DFT results

- MoNi2Cu in P4/mmm: DFT (r2SCAN) volume 12 Å³ per atom
- Zn2OS in P21, no. 4, without spin polarization: r2SCAN+rVV10 volume 16 Å³ per atom
- Sr2AgF7 in C2/c, no. 15: DFT (r2SCAN) density 4.77 g/cm³, energy above competing phases 1 meV/atom, cohesive energy 4.30 eV/atom
- Ag2Mg2SiO5 in Ama2, no. 40: DFT (r2SCAN) volume 13 Å³ per atom
- RhVS3 in P21/m, no. 11: r2SCAN+rVV10 largest atomic moment 1.40 μB, lead of parallel spins over the best other order -36 meV per magnetic atom
- LiMn2FeTe4 in I-42m, no. 121: hybrid DFT (HSE06) theoretical band gap 1.3 eV
- RuVO5 in Pbcm, no. 57: r2SCAN+rVV10 net magnetic moment 0.0 μB per atom
- AcRuO3 in Pm-3m, bands: r2scan, kelvin: 600: r2SCAN+DMFT on the frontier bands at 600 K, paramagnetic paramagnet's gap by DMFT on the frontier bands 0.0 eV, paramagnet's lasting local moment along one axis by DMFT on the frontier bands 0.6 μB
- MnRh3Sb4 in P-31m, no. 162: r2SCAN+rVV10 formation energy -0.5 eV per atom
- RhSF in P63mc, no. 186: DFT (r2SCAN) volume 16 Å³ per atom
- Mn(N2H4)(SO4) in Pccn, no. 56: DFT (r2SCAN) net magnetic moment 0.0 μB per atom
- Y2Cu2MgS5 in Cmcm, no. 63: DFT (r2SCAN) net magnetic moment 0.0 μB per atom
- ScHf2N in P2/m, no. 10: DFT (r2SCAN) formation energy -1.1 eV per atom
- In2AlAs3 in Cmc21, no. 36: r2SCAN+rVV10 volume 26 Å³ per atom
- AgHg6InSi4O4F24 in P1, no. 1: DFT (r2SCAN) formation energy -2.4 eV per atom
- dicobalt silicide in I4/mcm, no. 140, (1 1 1)-oriented surface: DFT (r2SCAN) surface energy 2.2 J/m²